First-principles data

tetragonal (P42/nmc) Hf0.5Zr0.5O2 with Sr on 6.25% of the cation sites and W on 6.25% of the cation sites, stress-free, one quasi-random Hf14Zr14Sr2W2O64 cell
functional: r2SCAN+rVV10
remark: the tetragonal cell is distorted, and is tetragonal only on average
mean Bader charge on Sr atoms: 1.60 e
mean Bader charge on Hf atoms: 2.73 e
mean Bader charge on Zr atoms: 2.69 e
mean Bader charge on W atoms: 3.13 e
mean Bader charge on O atoms: -1.33 e

orthorhombic antipolar ZrO2 (space group No. 61, Pbca) containing strontium on 3.12% and tungsten on 3.12% of its cation sites, fully relaxed, single Zr30SrWO64 SQS
functional: r2SCAN+rVV10
mean Bader charge on Sr atoms: 1.59 e
mean Bader charge on Zr atoms: 2.69 e
mean Bader charge on W atoms: 3.14 e
mean Bader charge on O atoms: -1.33 e

antipolar orthorhombic (Pbca) Hf0.5Zr0.5O2 with Sr on 3.12% of the cation sites and compensating vacancies on 1.56% of the O sites, clamped to the polar phase's (111) plane at +2% biaxial strain, in its own lowest orientation, one quasi-random Zr16Hf15SrO63 cell
functional: r2SCAN+rVV10
mean Bader charge on Sr atoms: 1.61 e
mean Bader charge on Hf atoms: 2.73 e
mean Bader charge on Zr atoms: 2.69 e
mean Bader charge on O atoms: -1.36 e